DFT-PBEsol gives orthorhombic NaIn<sub>2</sub>Cl<sub>3</sub> in Immm a V/N of 27.6 Å3/atom.
rVV10 predicts that ZrSn2Se4Te2 in P3m1 has a V/N of 28.7 Å3/atom.
DFT-PBEsol predicts that monoclinic Pt<sub>2</sub>Ge<sub>2</sub>TeS in P2<sub>1</sub> (at 20 GPa) has a V/N of 16.7 Å3/atom.
DFT-HSE06 predicts that CaHfCu2 in P4/mmm has a V/N of 19.8 Å3/atom.